DFT results

α-cristobalite SiO2(101) with 4.9 single silanols per nm², band of the O-H stretch of hydrogen-bonded OH bonded to Si (one mode per cell) at the reacting site after the step O-Hf(C5H5)(OH)2* + H2O → O-Hf(OH)3* + CpH (earlier: HfCp(NMe2)3 binds at O-H and loses NMe2 as HNMe2, then H2O replaces the grafted group's NMe2 with OH, releasing HNMe2 (twice)), 1.6 nm² cell by rev-vdW-DF2 (remark: not checked against measurements; the product may have lower forms) → IR intensity per cell from the dynamic dipole normal to the surface 430 km/mol
(0001)-oriented β-Si3N4 with 6.0 NH2 and 6.0 NH surface species per nm², band of the Hf-N stretch of N bonded to two C and Hf (mixed with the rock of CH3 bonded to N; one mode per cell) at the reacting site after the step N-H* + Hf(NMe2)4 → N-Hf(NMe2)3* + HNMe2, lateral cell size 1.5 nm² by DFT (PBEsol) (remark: not checked against measurements; the product may have lower forms; less sure, as it couples to atoms that were held; rough, from few k-points) → sum of the two in-plane components of the infrared intensity per cell 41 km/mol
silicon (100)-(2×1) surface with one OH group and one hydrogen atom per dimer and the groups lined up on one side of the row, band of the antisymmetric deformation of CH3 bonded to N (the higher in wavenumber of 2 such; 3 modes per cell) at the reacting site after the step O-H* + Hf(NEtMe)4 → O-Hf(NEtMe)3* + HNEtMe, lateral cell size 1.2 nm² by r2SCAN+rVV10 (remark: not checked against measurements; the product may have lower forms) → IR intensity per cell from the dynamic dipole normal to the surface 6.7 km/mol
bare Ru(0001), band of the skeletal bend at CH bonded to two C, Pt and Ru (the lower in wavenumber of 2 such; one mode per cell) at the reacting site after the step Pt(MeCp)Me3 → C9H15Pt* + H* (Pt(MeCp)Me3 dissociates at a C-H bond of the ring's methyl), 1.0 nm² cell by rev-vdW-DF2 (remark: not checked against measurements; the product may have lower forms) → IR intensity per cell from the dynamic dipole normal to the surface 0.0 km/mol